Simulation summary

Crystal, Symmetry, Functional, Result
Sr₂SmCu₂TaO₈, "P4/mmm, no. 123", r²SCAN+U, per-atom electron population of the occupied O(2p) states 5.1; centroid of the occupied O 2p PDOS (E_VBM = 0) -2.71 eV
Au₂ZnAl, "Cm, no. 8", DFT (r2SCAN), Vzz(Zn) -2.86 ×10²¹ V/m²; Zn-site field-gradient asymmetry parameter 0.16; magnitude of the Zn quadrupole coupling constant 8.43 MHz; highest NQR transition frequency for Zn 2.52 MHz; Vzz(Al) -1.22 ×10²¹ V/m²; Al-site field-gradient asymmetry parameter 0.39
BiCm₃Ru₄O₁₄, "C2, no. 5", DFT (r2SCAN), magnitude of the Cm spin magnetic moment with spin-orbit coupling 6.07 μ_B; abs(m_spin) on Ru (SOC) 1.11 μ_B
SrPt₂In₂, "I4/mmm, no. 139", DFT (r2SCAN), "plasma energy 5.82 eV; vF,rms 7.74 ×10⁵ m/s; bulk resistivity × electron mean free path 11.9 ×10⁻¹⁶ Ω m²; minimum plasma energy ħω_p 5.46 eV; maximum Drude plasma frequency 5.99 eV; product of resistivity and electron mean free path along the most favourable axis 10.8 ×10⁻¹⁶ Ω m²"
C₁₃H₂₂O₂, "Cc, no. 9", r²SCAN+rVV10, energy separation between the two highest valence bands 0.15 eV
CaCuPuSe₃, "Cmcm, no. 63", DFT (r2SCAN), magnetic moment 0.83 μB per atom
ZnGeF₄, "P1̄, no. 2", r²SCAN+rVV10, second-order elastic constant C11 62.9 GPa; second-order elastic constant C12 29.6 GPa; second-order elastic constant C13 11.7 GPa; second-order elastic constant C22 75.0 GPa; second-order elastic constant C23 21.1 GPa; second-order elastic constant C33 42.8 GPa
NaCrTi₂O₆, "C2/c, no. 15", r²SCAN+U, AFM ordering temperature (TN) 21 K; MFA critical temperature Tc 32 K; Curie–Weiss temperature 6.9 K; width of the magnon spectrum 8.7 meV; maximum magnon velocity v_max 1.6 km/s; slowest magnon speed 1.2 km/s
Y₈CAs₄S₃, "R3̄m, no. 166", DFT (r2SCAN), per-atom electron population of the occupied Y(4d) states 2.0; per-atom electron population of the occupied C(2p) states 3.4; centroid of the occupied C 2p PDOS (EF = 0) -1.96 eV; per-atom electron population of the occupied As(4s) states 1.5; centroid of the occupied As 4s PDOS (EF = 0) -11.05 eV; per-atom electron population of the occupied As(4p) states 4.0
BaCu₂Se₂, "I4/mmm, no. 139", DFT (r2SCAN), average partial charge on barium by Bader partitioning 1.40 e; average partial charge on copper by Bader partitioning 0.36 e; average partial charge on selenium by Bader partitioning -1.07 e
Li₄Mn₃Cr(PO₄)₄, "Pm, no. 6", r²SCAN+U, per-atom electron population of the occupied O(2p) states 5.1; centroid of the occupied O 2p PDOS (E_VBM = 0) -5.87 eV
C₂₀H₁₃F₃N₂O₂, "P1̄, no. 2", r²SCAN+rVV10, mean atomic volume 9.9 Å3/atom